PBEsol on r2SCAN+rVV10 geometries predicts that an M-phase (P21/c) Hf0.5Zr0.5O2 (001) film with 6 layers of metal ions and vacuum on both sides (Hf and Zr in alternate planes, with 4 H2O taken up on each face per 27 Å² cell) (remark: not checked against measurements; some molecules are loosely bound and turn easily; sensitive to the arrangement of H) has a size of the vacuum-level shift from one face to the other of 0.16 eV.